Calculated properties

1. InGaZnO$_{4}$ in P2/m, complex of a substitutional N impurity at the O site and a substitutional N impurity at the O site, Ga and Zn ordered in rows, charge +1, spin 1/2, on the O site with 2 Ga and 2 Zn at a mean 1.99 Å and the O site with 2 Ga and 2 Zn at a mean 1.99 Å, about C2h symmetry, nucleus: Zn with 4 O at 1.97 to 2.25 Å and 1 N at 2.29 Å, 2.29 Å from the atom with the most spin, mean of 4 alike: PBEsol on HSE06 geometries zinc-67 nuclear quadrupole coupling constant (NQCC) 17.5 MHz, spin density integrated over the atom's Voronoi cell 0.029 electrons
2. wurtzite ZnO in P6$_{3}$mc, substitutional S impurity at the O site, charge +1, spin 1/2, about C1 symmetry, nucleus: Zn with 3 O at 1.95 to 1.96 Å and 1 S at 2.26 Å, 2.26 Å from the atom with the most spin: DD-PBE0 on HSE06 geometries (remark: this charge is never the stable one; not fully relaxed; probably depends on the cell's size; sensitive to the k-mesh) zinc-67 nuclear quadrupole coupling constant (NQCC) 12.9 MHz, spin density integrated over the atom's Voronoi cell 0.005 electrons
3. 2H-AlN, complex of a substitutional C impurity at the N site and a substitutional Zn impurity at the Al site, charge -1, spin 1/2, about C3v symmetry, nucleus: Zn with 3 N at 2.00 Å and 1 C at 2.12 Å, part of the defect, 2.12 Å from the atom with the most spin: PBEsol on HSE06 geometries zinc-67 nuclear quadrupole coupling constant (NQCC) 29.9 MHz, spin density integrated over the atom's Voronoi cell 0.114 electrons
4. 3C-SiC in F-43m, substitutional Zn impurity at the Si site, 3C polytype, charge 0, spin 1, about C3v symmetry, nucleus: Zn with 4 C at 1.96 to 2.09 Å, part of the defect, 2.08 Å from the atom with the most spin: DD-PBE0 on HSE06 geometries zinc-67 nuclear quadrupole coupling constant (NQCC) -42.1 MHz, spin density integrated over the atom's Voronoi cell 0.156 electrons